Simulation summary

| Crystal | Symmetry | Case | Theory | CQ(¹⁴N) [MHz] | net spin within the atom's Voronoi cell [electrons] |
|---|---|---|---|---|---|
| wurtzite AlN | P63mc | Ti on Al's site next to Zn on Al's site, charge +1, spin 1/2, about Cs symmetry, nucleus: N with 4 Al at 1.89 to 1.90 Å, 2.93 Å from the atom with the most spin | r2SCAN on HSE06 geometries | 0.34 | 0.052 |